crystal & symmetry & system & theory & result \\
\hline
Zn$_{3}$P$_{2}$S$_{8}$ & P-4n2 & Zn-site Al, Wyckoff site 4h, x = 0, y = 0.5, z = 0.02 & r2SCAN with HSE06 band edges & (+1/−1) level relative to the valence band maximum 2.36 eV; (+1/−1) level's depth below the conduction band minimum 1.10 eV; (−1/−2) level relative to the valence band maximum 3.02 eV; (−1/−2) level's depth below the conduction band minimum 0.44 eV \\
ordered CdTe$_{0.75}$S$_{0.25}$ & Pmm2 & Cd-site In, 1a (0, 0, 0) & hybrid DFT (HSE06) & (+1/0) level relative to the valence band maximum 1.34 eV; (+1/0) level's depth below the conduction band minimum 0.01 eV \\